| crystal | space group | system | theory | remark | total (electronic + ionic) dielectric constant | experiment |
|---|---|---|---|---|---|---|
| Cs₂SrCdCl₆ | Fm3̄m, #225 | -0.8% biaxial strain in the (110) plane | r2SCAN+D4 | - | 10 | - |
| Sn₂Ta₃SbO₁₂ | P1, #1 | - | PBEsol | - | 31 | - |
| ordered Cd₀.₅Zn₀.₅Se₀.₂₅Te₀.₇₅ | P4̄m2, #115 | - | PBEsol | doubtful | 13 | - |
| Cs2Sn2Te5S | P1 | - | r2SCAN | doubtful | 16 | - |
| BaSrMgMoO₆ | F4̄3m, #216 | - | r2SCAN | - | 28 | - |
| TiRhAs | F-43m | - | PBEsol | - | 26 | - |
| MgHgS2 | R-3m | +1% biaxial strain in the (0001) plane, other dimensions held | r2SCAN | - | 8 | - |
| Cs₂MgCl₄ | I4/mmm, #139 | - | BLYP+D3(BJ) | - | 7 | - |
| LaLuNSeF | C2/m, #12 | - | r2SCAN | - | 13 | - |
| MgCdPtO₄ | Imma, #74 | - | r2SCAN | - | 9 | - |
| Mg₃ZrTi₂N₆ | C2/m, #12 | - | PBEsol | doubtful | 579 | - |
| GaN | R3m, #160 | -1.6% biaxial strain in the (0001) plane | r2SCAN | - | 10 | unstrained GaN (P63mc): static permittivity = 9 (300 K) |
| BaZrO₃ | I4/mcm, #140 | +1.5% biaxial strain in the (001) plane | PBEsol | - | 105 | unstrained BaZrO3 (perovskite, Pm-3m): static permittivity = 43 (298 K) |
| MgV₂S₆ | C2/m, #12 | +1.5% biaxial strain in the (001) plane | PBEsol | doubtful | 19 | - |
| ordered Ba₀.₅Ca₀.₅Te | R3m, #160 | - | PBEsol | - | 12 | - |
| ZnGa₂SiN₄ | I4̄2m, #121 | - | r2SCAN | - | 10 | - |
| Sc2SnSiO7 | Cm | - | r2SCAN | - | 11 | - |
| Cs₂K₂ZnP₂ | R3̄m, #166 | +0.75% biaxial strain in the (11-20) plane | r2SCAN | - | 9 | - |
| NaBaAgSnTeS₃ | P1, #1 | - | PBEsol | - | 13 | - |
| HfSi₅C₆ | R3, #146 | -1.5% biaxial strain in the (0001) plane | PBEsol | - | 14 | - |
| RbGaH₄ | F4̄3m, #216 | +0.5% biaxial strain in the (111) plane | PBEsol | - | 6 | - |
| Rb2K3LiO2Te | Pmm2 | - | r2SCAN | doubtful | 7 | - |
| Pb₃S₂BrCl | Cm, #8 | - | r2SCAN | - | 44 | - |
| ordered Cs₀.₅Rb₀.₅YO₂ | P6̄m2, #187 | - | PBEsol | - | 16 | - |